hafnium titanium platinum antimonide (Hf$_{2}$TiPt$_{4}$Sb$_{4}$) (#121) was studied in DFT-r2SCAN, where its strongest Raman line equals 170 cm-1, its strongest Raman line percent of area equals 21, its strongest Raman line efficiency equals 1400 ×10⁻⁹ per cm per sr, its total Raman efficiency equals 6700 ×10⁻⁹ per cm per sr and its mean electronic permittivity equals 16.41.
ordered CdGe$_{0.5}$Si$_{0.5}$P$_{2}$ (#82) was studied in DFT-r2SCAN, where its strongest Raman line equals 316 cm-1, its strongest Raman line percent of area equals 21, its strongest Raman line efficiency equals 870 ×10⁻⁹ per cm per sr, its total Raman efficiency equals 4200 ×10⁻⁹ per cm per sr and its mean electronic permittivity equals 10.20.
germanium nitride (#159) was studied in DFT-r2SCAN, where its strongest Raman line equals 164 cm-1, its strongest Raman line percent of area equals 27, its strongest Raman line efficiency equals 63 ×10⁻⁹ per cm per sr, its total Raman efficiency equals 230 ×10⁻⁹ per cm per sr and its mean electronic permittivity equals 4.78.
magnesium beryllium selenide (MgBeSe$_{2}$) (#122) was studied in DFT-r2SCAN, where its strongest Raman line equals 178 cm-1, its strongest Raman line percent of area equals 43, its strongest Raman line efficiency equals 100 ×10⁻⁹ per cm per sr, its total Raman efficiency equals 230 ×10⁻⁹ per cm per sr and its mean electronic permittivity equals 4.94.